Simulation summary

* Si–O bond cleavage in Si(OH)3-OSi(OH)3 (SiO2 cluster model) by HF with H3PO4 in aqueous solution, microsolvated by 3 additional H2O, c(preassociated etchant) = 1 mol/L, associative path: ωB97M-V/SMD//B3LYP-D4 (remark: this method missed its lab check) ΔG of the reactant complex vs. separated reactants (25 °C) 21.5 kJ/mol, Gibbs energy of activation for TS1 measured from the separated reactants (Si-F formation and H transfer, 25 °C) 59.7 kJ/mol, Gibbs free energy of the first intermediate (adduct) relative to the separated reactants at 25 °C 34.1 kJ/mol, ΔG(IM2) relative to isolated reactants (adduct, T = 25 °C) 29.1 kJ/mol, G(TS3, Si-O breaking) − ΣG(isolated reactants) at 25 °C 35.6 kJ/mol, relative Gibbs energy of the post-reaction complex (25 °C, separated reactants as zero) 4.7 kJ/mol